Simulation summary

At the PBE0-D3(BJ)//ωB97X-D3(BJ) level, the reaction MoCl₂(NH₂)(g) + e⁻ → MoCl₂(g) + NH₂⁻(g) (remark: not checked against measurements) shows a 0 K thermochemical threshold energy of 3.06 eV.

According to r2SCAN+rVV10, P21/c monoclinic Hf₀.₅Zr₀.₅O₂ with 12.5% Y and 6.25% Ti cation-site substitution and 3.12% compensating O-site vacancies (fully relaxed Hf₁₃Zr₁₃Y₄Ti₂O₆₂ supercell, one special quasi-random structure) has a mean Bader net atomic charge on yttrium of 2.24 e, a mean Bader net atomic charge on hafnium of 2.71 e, a mean Bader net atomic charge on zirconium of 2.68 e, a mean Bader net atomic charge on titanium of 2.32 e and a mean Bader net atomic charge on oxygen of -1.35 e.

At the r²SCAN level, Sᵢ diffusion in nickel monosilicide (Pnma) (at rest S takes a site of Ni and pushes that atom out, at the highest saddle for diffusion along [010], S next to 4 Ni and 3 Si, host Si displaced off the lattice sites) shows a lower S vibrational frequency ħω normal to the jump path in a rigid host lattice of 36 meV and an energy ħω of the higher of the two S modes transverse to the diffusion path (frozen lattice) of 47 meV.

At the RPBE level, S substituting for Si at the coincidence interface of tetragonal MoSi2(110) with Si-terminated 3C-SiC(111) (one solute per 0.71 nm² of interface, lattice-matched at 4:9 surface cells with a 0.1° twist, mismatch strain of -2% and -2.3% taken up by SiC) (remark: the same calculation in r2SCAN missed its lab check; an idealized interface, with no sites tried inside the SiC; includes a transfer of charge that parted faces wouldn't have) shows a ΔW_sep per solute atom (Rice-Wang), solute on the SiC fracture surface, negative for embrittlement of -1.50 eV.

According to r2SCAN-D4//PBE0-D3(BJ), the gas-phase reaction Mo(NtBu)2(NEtMe)2 → Mo(NtBu)2(NEtMe) + NEtMe (remark: not checked against measurements) has a BDE at 298 K of 296.0 kJ/mol.

At the HSE06 at r2SCAN's lattice level, O on the N site (O_N) in beta-trisilicon tetranitride (charge +1, C3h symmetry, atom: the defect's O, with 3 Si as neighbours) shows an Einstein frequency along the stiffest axis (all other atoms fixed) of 608 cm⁻¹.

According to rev-vdW-DF2//r2SCAN+rVV10, the reaction La(Me2amd)* + 2 F* → La vacancy + LaF2(Me2amd)(g) (Me2amd = N,N'-dimethylacetamidinate) at a top La atom (originally bonded to 9 F) on (0001) surface of LaF₃ (1.33 nm² surface cell) (remark: not checked against measurements) has an E_des(etch product) of 4.79 eV.

According to rev-vdW-DF2, the reaction CH2CH* → C2H2* + H* on Ni(111) (remark: not checked against measurements) has a ΔE of reaction with adsorbates at infinite separation of -0.68 eV.